Computed values

ωB97X-D3(BJ) gives the gas-phase oxidative addition Rh(C2H4)Cp + SiHCl3 → RhH(SiCl3)(C2H4)Cp a q(Rh) (Hirshfeld, reactant 1) of 0.31 e, a Si–H interatomic distance for the bond undergoing reaction in the second reactant of 1.47 Å, a Mayer bond order in reactant 2 of the Si–H bond involved in the reaction of 0.94 and a net atomic charge of Si in the second reactant from Hirshfeld analysis of 0.35 e.